Calculated properties

Lu₂In₂S (R-3m), at the lattice parameters of Sc₂In₂S / DFT-r2SCAN / electronic density of states near the Fermi level (within about 0.2 eV) 0.487 states/eV per atom
Fr₂ZnF₅ (P4/mmm), under uniaxial strain of +1% in the [110] direction / optB88-vdW (remark: doubtful: the average over energy may be far from the value at the Fermi level itself, and can even change the other way) / electronic density of states near the Fermi level (within about 0.2 eV) 0.896 states/eV per atom
BaMgAg₂Al (Imm2) / DFT-r2SCAN (remark: doubtful: it relaxed to a cell whose proportions differ from the given one's by over 8%) / electronic density of states near the Fermi level (within about 0.2 eV) 0.551 states/eV per atom
TiAu₄ (I4/m), under uniaxial strain of -0.75% in the [100] direction / DFT-r2SCAN / electronic density of states near the Fermi level (within about 0.2 eV) 0.647 states/eV per atom / E(ε) − E(0) 0.263 meV atom⁻¹ / uniaxial tensile stress (negative in compression) -0.608 GPa
SnV₃CGe₃ (P3m1), at the lattice parameters of SnSi₃CGe₃ / SCAN / electronic density of states near the Fermi level (within about 0.2 eV) 0.666 states/eV per atom / spin polarisation in the vicinity of the Fermi level 98.47 % / largest local magnetic moment (spin contribution) 1.493 μB
BaPt2B2C (I4/mmm) / WC / electronic density of states near the Fermi level (within about 0.2 eV) 0.163 states/eV per atom
CaIn₄Sb₂ (R-3m) / DFT-HSE06 / electronic density of states near the Fermi level (within about 0.2 eV) 0.527 states/eV per atom
SrCuSi (P-6m2), at the lattice parameters of SrGaSi / r2SCAN+D3(BJ) / electronic density of states near the Fermi level (within about 0.2 eV) 0.580 states/eV per atom / Fermi-surface average of v_F 5.074 10⁵ m/s
TiNiCuAl (P-6m2), on the lattice of ZrNiCuAl / r2SCAN+SOC / electronic density of states near the Fermi level (within about 0.2 eV) 0.665 states/eV per atom
TiRh7 (Fm-3m) / WC / electronic density of states near the Fermi level (within about 0.2 eV) 0.880 states/eV per atom
Hf₂InC (hafnium indium carbide) (R3m) / DFT (LDA) / electronic density of states near the Fermi level (within about 0.2 eV) 0.253 states/eV per atom / Fermi-surface average of v_F 6.091 10⁵ m/s
MgGa₃ (P4/mmm) / TM / electronic density of states near the Fermi level (within about 0.2 eV) 0.342 states/eV per atom / Fermi-surface average of v_F 12.82 10⁵ m/s
Ta5Mo (C2/m), on the lattice of V5Mo / r2SCAN+rVV10 / electronic density of states near the Fermi level (within about 0.2 eV) 0.804 states/eV per atom
ScIr₂Al₃ (P6/mmm) / BLYP / electronic density of states near the Fermi level (within about 0.2 eV) 0.610 states/eV per atom
CaVMnP₂ (I-4m2) / DFT-HSE06 (remark: doubtful) / electronic density of states near the Fermi level (within about 0.2 eV) 0.242 states/eV per atom / spin polarisation in the vicinity of the Fermi level -87.68 % / largest local magnetic moment (spin contribution) 3.646 μB
CaAuPtGe₂ (I-4m2) / optB86b-vdW / electronic density of states near the Fermi level (within about 0.2 eV) 0.431 states/eV per atom
alpha-elemental tin, under biaxial strain of -1% in the (110) plane / LAK / electronic density of states near the Fermi level (within about 0.2 eV) 0.033 states/eV per atom / E(ε) − E(0) 1.926 meV atom⁻¹ / mean in-plane normal stress in the tension-positive convention -0.821 GPa
TiRhZn (P-3m1) / WC / electronic density of states near the Fermi level (within about 0.2 eV) 0.575 states/eV per atom
LaIrAs₂ (R-3m) / optB88-vdW / electronic density of states near the Fermi level (within about 0.2 eV) 0.067 states/eV per atom
CaMg4Ge3 (P4/mmm) / vdW-DF-C09 / electronic density of states near the Fermi level (within about 0.2 eV) 0.192 states/eV per atom
HfTi₃Mo₂Pt₂ (I4mm), under biaxial strain of +1.2% in the (110) plane / DFT-PBEsol / electronic density of states near the Fermi level (within about 0.2 eV) 0.649 states/eV per atom / E(ε) − E(0) 3.603 meV atom⁻¹ / mean in-plane normal stress in the tension-positive convention 3.077 GPa
WC-type TaC (P-6m2), +1.12% shear strain between [11-20] and [1-100] / DFT (LDA) / electronic density of states near the Fermi level (within about 0.2 eV) 0.790 states/eV per atom / Fermi-surface average of v_F 3.834 10⁵ m/s / E(ε) − E(0) 0.780 meV atom⁻¹ / shear component of the stress tensor 1.981 GPa
Ru₂AlSi (Fm-3m), under uniaxial strain of -0.5% in the [110] direction / DFT-PBEsol / electronic density of states near the Fermi level (within about 0.2 eV) 0.427 states/eV per atom / Fermi-surface average of v_F 6.136 10⁵ m/s / E(ε) − E(0) 0.317 meV atom⁻¹ / uniaxial tensile stress (negative in compression) -1.623 GPa
SrYGa₂ (Amm2), at the lattice parameters of SrCaGa₂ / DFT-PBEsol / electronic density of states near the Fermi level (within about 0.2 eV) 0.778 states/eV per atom / Fermi-surface average of v_F 3.161 10⁵ m/s / Drude plasma energy ħω_p averaged over directions 2.979 eV / direction-averaged resistivity scaling figure of merit (ρ_0λ) 20.70 10⁻¹⁶ Ω m²
ZrAg5Ga (P4/mmm) / DFT-PBEsol / electronic density of states near the Fermi level (within about 0.2 eV) 0.804 states/eV per atom
Mg2LaAg (F-43m) / HSEsol / electronic density of states near the Fermi level (within about 0.2 eV) 0.382 states/eV per atom / Fermi-surface average of v_F 4.186 10⁵ m/s
Rh₂NiInB (P4/mmm) / DFT-r2SCAN (remark: doubtful: the average over energy may be far from the value at the Fermi level itself, and can even change the other way) / electronic density of states near the Fermi level (within about 0.2 eV) 0.185 states/eV per atom
YAgSi (P-6m2) / AM05 / electronic density of states near the Fermi level (within about 0.2 eV) 0.481 states/eV per atom / Fermi-surface average of v_F 5.389 10⁵ m/s
Hf₅Hg (P4/mmm) / MS2 / electronic density of states near the Fermi level (within about 0.2 eV) 1.122 states/eV per atom
LiZn₂GaPb (I-4m2), at the lattice parameters of LiZn₂GaAl / r2SCAN+SOC / electronic density of states near the Fermi level (within about 0.2 eV) 0.173 states/eV per atom
NiAlAs (F-43m), on the lattice of NiAlP / DFT (LDA) / electronic density of states near the Fermi level (within about 0.2 eV) 0.195 states/eV per atom / Fermi-surface average of v_F 5.732 10⁵ m/s / largest local magnetic moment (spin contribution) 0.000 μB
Co2NiGe2 (R3m) / MS-PBEl / electronic density of states near the Fermi level (within about 0.2 eV) 0.513 states/eV per atom